Ir in the symmetric tilt Σ3(111)/[1-10] GB of fcc Cu, one solute atom per 0.66 nm² by RPBE (remark: the same calculation in r2SCAN missed its lab check) -> impurity segregation energy from substitutional solution in bulk copper, energetically most favourable site (negative if bound) 0.03 eV